{"formula": "a-Y2Hf2O7", "xc": "r2SCAN+rVV10", "remark": "a learned potential made the glass", "mass density (ρ) [g cm⁻³]": 7.30}
{"formula": "nickel-tungsten-boron amorphous alloy (50 at.% Ni, 33 at.% W and 17 at.% B)", "xc": "r2SCAN meta-GGA", "remark": "a learned potential made the glass", "mass density (ρ) [g cm⁻³]": 13.2}
{"formula": "nickel-silicon amorphous alloy (66 at.% Ni and 34 at.% Si)", "xc": "r2SCAN meta-GGA", "remark": "a learned potential made the glass", "mass density (ρ) [g cm⁻³]": 7.276, "mean coordination": 11.788, "average bond length [angstrom]": 2.476, "ΔE_form [eV/atom]": -0.411}
{"formula": "cobalt-iron-yttrium amorphous alloy (79 at.% Co, 11 at.% Fe and 10 at.% Y)", "xc": "r2SCAN meta-GGA", "remark": "a learned potential made the glass", "mass density (ρ) [g cm⁻³]": 7.96}